First-principles data

Crystal & Case & Theory & Remark & Thermochemical threshold E$_{th}$(0 K) [eV] \\
\hline
gas-phase dissociative electron attachment e⁻ + Sn(dmae)2 → Sn(dmae) + dmae⁻ & dmae: 2-dimethylaminoethoxo & B2GP-PLYP-D3(BJ)//ωB97X-D3(BJ) & not checked against measurements & 2.36 \\
the gas-phase dissociative ionization e⁻ + CrCpF → CrF⁺ + Cp + 2 e⁻ & - & B2GP-PLYP-D3(BJ)//ωB97X-D3(BJ) & not checked against measurements & 11.21 \\
gas-phase dissociative ionization e⁻ + ZrCl2(NEtMe) → ZrCl(NEtMe) + Cl⁺ + 2 e⁻ & - & CCSD(T)//ωB97X-D3(BJ) & not checked against measurements; a ground state's spin is unsure & 18.36 \\
gas-phase dissociative electron attachment e⁻ + ZrPh(OMe)3 → Zr(OMe)3⁻ + Ph & - & ωB97M-V//ωB97X-D3(BJ) & not checked against measurements & 3.28 \\